Calculated properties

When Br3 Nb1 O1 (space group C2/m, monoclinic) is calculated with r2SCAN+D3(BJ) (remark: without LO-TO splitting), the highest zone-center phonon is 790 cm⁻¹. We ran hybrid DFT (HSE06) on CdHgSeTe (space group R3m) (on the lattice of MgHgSeTe) and found that its theoretical band gap is 0.5 eV. When ordered Hg₀.₅Zn₀.₅Te (space group P3m1, trigonal) is calculated with DFT-PBEsol, the volume is 31 Å³ per atom. We ran GFN1-xTB (tight binding) on hexagonal diamond Si and found that its theoretical smallest direct gap is 0.864 eV. When Si (diamond structure, Fd-3m) is measured, the smallest direct gap is 3.35 eV (at Gamma point). When ordered Hf₀.₅Ti₀.₅O₂ (space group Pmmm, orthorhombic) (+2% biaxial strain in the (001) plane) is calculated with DFT (r2SCAN), the volume is 12 Å³ per atom. When Ba3TaTi2O9 (space group P4/mmm) is calculated with revPBE (remark: doubtful), the spin polarisation near the Fermi level is 15.00 %. When GaB7N6P2 (space group Cm) is calculated with PBE+D3(BJ), the volume is 11 Å³ per atom. When Sr₂ZrRuO₆ (strontium zirconium ruthenium oxide) (space group I4/m, tetragonal) (+1.6% uniaxial strain along [001]) is calculated with MACE-MPA-0 (machine-learned potential), the energy relative to the unstrained cell is 2.368 meV/atom and the uniaxial stress, positive in tension is 3.477 GPa. We ran PET-OMat-S (machine-learned potential) on the Pt-Co-Ni compound Pt₃CoNi₈ (space group Pmmm, orthorhombic) and found that its lowest optical phonon at the zone centre (negative if imaginary) is 80.22 cm⁻¹. When YbSnWO₆ (ytterbium tin tungsten oxide) (space group P4mm, tetragonal) is calculated with DFT-PBEsol (remark: doubtful), the lattice constant c is 8.017 Å. We ran PET-OMat-S (machine-learned potential) on Pt₆TiSi₂ (platinum titanium silicide) (space group P6̄, hexagonal) (-2% biaxial strain in the (0001) plane) and found that its volume is 15 Å³ per atom. When GeSiC2 (space group P63mc) (on the lattice of TiSiC2) is calculated with GLLB-SC, the electron effective mass is 0.35 electron masses. We ran MACE-MPA-0+D3(BJ) (machine-learned potential) on β-TeO₃ (+1.12% shear strain between [0001] and [11-20]) and found that its lowest optical phonon at the zone centre (negative if imaginary) is 213.1 cm⁻¹. When Se (space group Pm3̄m, cubic) (+1.2% biaxial strain in the (001) plane) is calculated with r2SCAN+D3(BJ), the theoretical band gap is 0.0 eV. In the lab, unstrained Se (grey (trigonal), P3121) shows a band gap of 1.8 eV. We ran DFT-PBE on GeSiO4 (space group Imm2) (at 7.5 GPa) and found that its theoretical smallest direct gap is 4.083 eV. When HfNb2TiO8 (space group Pm) (at 8 GPa) is calculated with PET-MAD-S 1.6 (machine-learned potential), the volume is 11 Å³ per atom.